compound  case  functional  remark  result
β-Si3N4(0001) with 6.0 OH and 6.0 NH per nm²  reaction Ru(tmm)(CO)3 → Ru(tmm)(CO)2* + CO (Ru(tmm)(CO)3 = tricarbonyl(trimethylenemethane)ruthenium) at a full inhibitor layer of (dimethylamino)trimethylsilane (bound by SiMe3(NMe2) + H* → SiC3H9* + C2H7N; 2.0 per nm²), less one molecule per cell,, 1.50 nm² cell, gas at 10 Pa  transition-state theory on ωB97M-V//r²SCAN+rVV10  not checked against measurements; an unconfirmed saddle; the slab has a lower form; with estimated vibrations  Arrhenius activation energy at 250 °C, relative to the adsorbed state 1.60 eV; log10 of the rate constant from the adsorbed state in s⁻¹ at 250 °C -1.9; log10 kr (reverse reaction, kr in s⁻¹) at 250 °C 7.0; log10 of the reaction probability at 250 °C -13.1
amorphous SiO2 with 4.1 OH/nm²  reaction O-H* + Ru(EtCp)2 → O-Ru(EtCp)* + EtCpH (Ru(EtCp)2 = bis(ethylcyclopentadienyl)ruthenium) at a full inhibitor layer of benzotriazole (bound by benzotriazole + OH* → C6H4N3* + H2O; 2.1 per nm²), supercell area 1.45 nm², p_gas = 10 Pa  transition-state theory on r²SCAN+rVV10  not checked against measurements; an unconfirmed saddle; one patch of a glass that a learned potential made; the slab has a lower form; with estimated vibrations  Arrhenius activation energy at 250 °C, relative to the adsorbed state 2.48 eV; log10(A / s⁻¹) for the reaction from the adsorbed state at 250 °C 11.1; log10 of the rate constant from the adsorbed state in s⁻¹ at 250 °C -12.8; log10 kr (reverse reaction, kr in s⁻¹) at 250 °C 5.4; log10 of the reaction probability at 250 °C -22.1
clean (110) facet of W  reaction HfCl4 → HfCl3* + Cl* at a full inhibitor layer of 1-hexyne (bound by BuCCH → C6H9* + ½ H2; 5.4 per nm²), supercell area 1.48 nm², p_gas = 10 Pa  transition-state theory on r²SCAN+rVV10  not checked against measurements; from a constrained structure, not a true saddle; the inhibitors move aside, over an unknown barrier; the top may be a constrained point on the way into the layer; with estimated vibrations  Arrhenius activation energy at 250 °C, relative to the adsorbed state 2.07 eV; log10(A / s⁻¹) for the reaction from the adsorbed state at 250 °C 12.1; log10 of the rate constant from the adsorbed state in s⁻¹ at 250 °C -7.8; log10 of the gross forward rate per site in s⁻¹ at 250 °C, not corrected for the reverse reaction -17.0
bare Ru(0001)  reaction Ru(EtCp)2 → C14H17Ru* + H* (by C-H scission; Ru(EtCp)2 = bis(ethylcyclopentadienyl)ruthenium) at a full inhibitor layer of acetylacetone (enol) (bound by Hacac → C5H7O2* + ½ H2; 2.5 per nm²), 1.57 nm² cell, gas at 10 Pa  transition-state theory on optB88-vdW//r²SCAN+rVV10  not checked against measurements; from a constrained structure, not a true saddle; the inhibitors move aside, over an unknown barrier; with estimated vibrations  Arrhenius activation energy at 250 °C, relative to the adsorbed state 0.84 eV; log10 of the rate constant from the adsorbed state in s⁻¹ at 250 °C 4.8; log10 kr (reverse reaction, kr in s⁻¹) at 250 °C 8.2; log10 of the reaction probability at 250 °C -3.3